Computed values

r²SCAN gives substitutional Si_Co at the coincidence boundary between B20 CoSi (001) and Ti (0001) (substituting on the most open Co site, one antisite atom per 1.15 nm², matched at 6:15 surface cells, rotated by 0°, Ti strained by 3.4% and -0.5%) (remark: not checked against measurements; an idealized interface, with no sites tried inside the Ti; the partner has distorted; r2SCAN probably overstates its magnetism; a lower, rearranged form isn't counted; may not be fully relaxed; the host has moments that may be an artifact; the interface was relaxed in a higher electronic state) a bulk-to-segregation-site energy difference for the solute, substitutional in bulk CoSi as reference (negative = exothermic segregation) of -1.50 eV.
rev-vdW-DF2 predicts that Mo(N(CH3)2)4 adsorbed on Mo(321) pre-covered by 10.8 O atoms nm⁻² (surface cell area 1.67 nm²) (remark: the layer rearranges into a higher form than its reference, and a lower one may exist) has a Bader net charge Q_ads of 0.00 e, an adsorption-induced work function change of -1.35 eV and a harmonic ν_max of the adsorbate of 3081 cm-1.
HSE predicts that Ni_i in magnesium aluminum oxide spinel (Fd-3m, #227) has a d_min(Ni–O), q = +3 of 1.85 Å, a d_min(Ni–O), q = +2 of 1.92 Å, a d_min(Ni–O), q = +1 of 1.85 Å, a d_min(Ni–O), q = 0 of 1.82 Å and a d_min(Ni–O), q = -2 of 1.96 Å.
r²SCAN predicts that an O atom (bonded to 1 Ga and 3 Zn; 2.86 Å from the defect) at an O vacancy (charge 0; the missing O was bonded to 4 Zn; nearest metals Zn at 1.5 Å, Zn at 1.6 Å, Zn at 1.9 Å, Zn at 2.2 Å and Zn at 3.1 Å) in non-crystalline Ga-Zn oxide of metal composition Ga:Zn = 1:2 (remark: such values missed their lab check; a learned potential made the glass) has an electric quadrupole coupling constant C_Q of the O-17 nucleus of 5.40 MHz and a η (EFG) of 0.71.
PBE0-D3(BJ) on r2SCAN+rVV10 geometries predicts that the reaction Ti-O + HCl → Ti-Cl + H-O of one molecule with one Ti-O bond in a-TiO2 (one bond chosen as representative, 2.03 Å long, coordination 6 O at the attacked Ti and 3 Ti at the leaving O, angles to the bond at that O 107° and 118°) (remark: the same calculation in r2SCAN+rVV10 missed its lab check on reaction energies; a learned potential made the glass; other bonds change too; the search is unsure in glasses with a metal; the molecule splits at another bond first) has a reaction energy ΔE referenced to the isolated molecule and the bare glass, negative if favorable of 1.19 eV.
PBEsol on HSE06 geometries gives the (F_O + Mg_Al) complex in theta-aluminum oxide (C2/m, #12) (spin-1/2 center with net charge -1 and roughly C1 symmetry, on the oxygen site surrounded by 3 Al at 1.83 Å on average and the aluminum site surrounded by 6 O at 1.93 Å on average) (remark: this charge is never the stable one) a total spin population on the Al atoms of 0.52 electrons, a total spin population on the F atoms of 0.07 electrons, a total spin population on the Mg atoms of 0.02 electrons and a total spin population on the O atoms of 0.39 electrons.
HSE06 ΔSCF on r2SCAN geometries gives an O atom (neighbours Ga at 1.78 Å (which has 4 O), Ga at 1.79 Å (4 O); 3.12 Å from the defect) at an O vacancy (charge +2; the missing O was bonded to 2 In and 1 Ga; nearest metals In at 2.2 Å, In at 2.3 Å, Ga at 2.8 Å, Ga at 3.3 Å and Ga at 3.5 Å) in amorphous In-Ga oxide (In:Ga = 1:2) (remark: not checked against measurements; a learned potential made the glass; includes a lasting rearrangement of the glass; without the cell's charged background, about 0.2 eV higher per unit of positive charge) a ΔEB(O 1s) with respect to the pristine-film O average of -0.48 eV.
r2SCAN+rVV10 gives the reaction O-GeMe3* + H → O-GeMe2* + CH4 (ligand's removal by a hydrogen atom; following O-H* + GeMe4 → O-GeMe3* + CH4; the grafted Ge is bonded to one O of the surface) on (101)-oriented alpha-cristobalite SiO2 with a silanol number of 4.9 OH/nm2 (all single silanols) (1.63 nm² supercell) (remark: charges from the smooth valence density) a Bader atomic charge on the reacting Ge centre at the saddle point of 1.55 e, a Bader atomic charge on the reacting C centre at the saddle point of -0.35 e and a Bader atomic charge on the reacting H centre at the saddle point of -0.10 e.
spin-polarized r2SCAN+rVV10 on geometries relaxed without spin predicts that the Pd(111)/w-Zn0.67Mg0.33O(0001)/Pd(111) capacitor in short circuit (8-cation-layer monodomain film, zigzag-chain ordering of the minority cation, abrupt interfaces, face-centered cubic palladium strained to match) (remark: the same calculation in r2SCAN+rVV10 missed its lab check; sensitive to spin; includes any change in the interface's bonding) has an n-type Schottky barrier for P away from the electrode relative to P toward it of -0.08 eV.
r2SCAN on HSE06 geometries gives W on Ga's site in zinc-blende GaP (F-43m) (charge +1, spin 1, about Td symmetry, nucleus: P with 1 W at 2.36 Å and 3 Ga at 2.40 Å, 2.36 Å from the atom with the most spin, mean of 4 alike) an integrated spin magnetization in the atom's Voronoi volume of 0.023 electrons.
r²SCAN gives an In atom (bonded to 5 O; to 6 O without the defect; 2.38 Å from the defect) at an O vacancy (charge +2; the missing O was bonded to 2 In and 2 Zn; nearest metals Zn at 2.1 Å, In at 2.4 Å, Zn at 2.5 Å, In at 2.7 Å and In at 3.2 Å) in non-crystalline In-Zn oxide of metal composition In:Zn = 2:1 (remark: such values missed their lab check, which had only other elements; a learned potential made the glass) a ¹¹⁵In nuclear quadrupole coupling constant (C_Q) of -291 MHz and a η (EFG) of 0.71.
r2SCAN+rVV10 predicts that magnesium and tungsten co-doped zinc blende GaN, 6.25 at.% Mg and 2.08 at.% W on the cation sublattice (σ = 0, single SQS configuration, Ga44Mg3WN48) (remark: not checked against measurements) has a relative energy with respect to the wurtzite phase of 8.3 meV per formula unit.
rev-vdW-DF2 gives Hf(NH)Cl4* → Hf(HCl)NCl3* on Hf/N-terminated HfN(100) (remark: this method puts whole depositions too far uphill) a ΔrE for separately adsorbed species of 2.29 eV.
HSE06 ΔSCF on r2SCAN geometries predicts that the (Si_Hf + Ti_Hf) complex in hafnon (hafnium orthosilicate) (charge 0, atom: Ti with 8 O at 1.86 to 2.69 Å, part of the defect) (remark: such values missed their lab check, which had only other elements) has a Ti 2p BE shift referenced to the titanium-on-hafnium defect with charge 0 of -0.25 eV.
harmonic transition-state theory on optB88-vdW//rev-vdW-DF2 gives the reaction Al(CH3CH(CH2)CH3)3* → Al(CH3CH(CH2)CH3)2* + CH3CH(CH2)CH3* on Al/Sc-terminated Al3Sc(111) precovered with 5.4 I per nm² (2.03 nm² cell) (remark: the same calculation in rev-vdW-DF2 missed its lab check on clean surfaces' barriers; the saddle has no imaginary mode on a rigid slab; may be too fast, as any rise to the separated fragments isn't counted) a log10 of the forward rate constant in s⁻¹ at 200 °C of 1.5, a log10 of the forward rate constant in s⁻¹ at 300 °C of 3.3 and a log10 of the forward rate constant in s⁻¹ at 400 °C of 4.6.
DD-RSH-CAM predicts that H on F's site in orthorhombic YF3 (Pnma) (on the 8d site with 3 Y + 8 F neighbours at a mean 2.55 Å) has a d_min(H–Y), q = -3 of 2.07 Å, an off-center distance of the H dopant, charge state -3 of 0.94 Å, a d_min(H–Y), q = -4 of 2.08 Å and an off-center distance of the H dopant, charge state -4 of 0.95 Å.
LDA predicts that an antiparallel bilayer of GaSe-type AlSe on PtSe2 in AbC BaaB stacking (sites lettered from the bottom, anions in capitals, strained to a common lattice) (remark: not checked against measurements) has an energy relative to AbC AccA stacking of -0.44 meV per unit cell, a vertical distance between the nearest atomic planes of adjacent layers of 2.986 Å, a change in electrostatic potential from the bottom vacuum to the top vacuum of 195.4 mV, a frequency of the shearing vibration between rigid layers of 16.6 cm-1 and a rigid-layer LBM frequency of 29.1 cm-1.
rev-vdW-DF2 predicts that an ordered monolayer of the sulfonic acid C12H26O3S (R-SO3H → RSO3* + ½ H2, R = dodecyl) on pristine (111) facet of Ag (1-molecule cell, 3.47 molecules/nm²) (remark: this kind of calculation missed its lab check; such tilts were far too large) has a polar angle of the tail axis measured from the substrate normal of 51 degrees.
rev-vdW-DF2 gives CO2(ads) → CO(ads) + O(ads) on Ru(10-15) with a preadsorbed CO density of 8.9 nm⁻² (surface cell area 1.35 nm²) (remark: not checked against measurements; the layer rearranges into a higher form than its reference, and a lower one may exist; the search may have missed a lower arrangement of the layer) a ΔrE for separately adsorbed species of -0.44 eV.
GGA-PBEsol gives a single manganese adatom at an A-type step, with its square microfacet, on Ti(0001) (remark: the same calculation in r2SCAN+rVV10 missed its lab check on metal adatoms; the adatom is metastable, as it's lower once it enters or rearranges the surface; the program warned about an electronic state; functionals disagree on its spin) an Ead at the lower side of the step edge (isolated-atom reference, negative = stable) of -4.412 eV.
optB88-vdW//rev-vdW-DF2 gives CH3O/CoSi2(110), Co/Si-terminated surface (surface cell area 1.21 nm²) (remark: not checked against measurements) a coverage-dependent average formation energy per adsorbate, θ = 0.8 nm⁻², relative to CH4, H2O and H2 in the gas phase of -0.27 eV, a coverage-dependent average formation energy per adsorbate, θ = 3.3 nm⁻², relative to CH4, H2O and H2 in the gas phase of -0.17 eV, a coverage-dependent average formation energy per adsorbate, θ = 4.9 nm⁻², relative to CH4, H2O and H2 in the gas phase of -0.03 eV, a coverage-dependent average formation energy per adsorbate, θ = 6.6 nm⁻², relative to CH4, H2O and H2 in the gas phase of 0.06 eV, a coverage-dependent average formation energy per adsorbate, θ = 8.2 nm⁻², relative to CH4, H2O and H2 in the gas phase of 0.18 eV and a coverage-dependent average formation energy per adsorbate, θ = 9.9 nm⁻², relative to CH4, H2O and H2 in the gas phase of 0.42 eV.
LAK on r2SCAN geometries gives a Zn atom (bonded to 4 O; 3.30 Å from the defect) at an O vacancy (charge 0; the missing O was bonded to 1 Ga and 2 Zn; nearest metals Zn at 1.6 Å, Ga at 1.6 Å, Zn at 2.1 Å, Zn at 3.3 Å and Ga at 3.3 Å) in amorphous In-Ga-Zn oxide (In:Ga:Zn = 1:1:2) (remark: such values missed their lab check; a learned potential made the glass; includes a lasting rearrangement of the glass) an electric quadrupole interaction constant C_Q(⁶⁷Zn) of 21.5 MHz.
HSE gives charge-compensated Li-doped tetragonal Hf0.5Zr0.5O2 (P42/nmc) with Li on 6.25% of cation sites and vacancies on 4.69% of O sites (σ = 0, single SQS configuration, Hf15Zr15Li2O61) (remark: not checked against measurements; the tetragonal cell is distorted, and is tetragonal only on average; nearer to cubic than to tetragonal) a calculated electronic band gap (counting any defect levels) of 5.6 eV.
optB88-vdW on rev-vdW-DF2 geometries predicts that an ordered monolayer of the phosphonic acid C11H26NO3P (R-PO(OH)2 → RPO3H* + ½ H2, R = 11-aminoundecyl) on pristine (110) facet of W (1-molecule cell, 4.72 molecules/nm²) (remark: this kind of calculation missed its lab check; such changes were mostly too negative; noisy by about 0.05 eV; its size may be too small, as electrons may leak into the layer) has a work function shift ΔΦ on coating of -3.41 eV.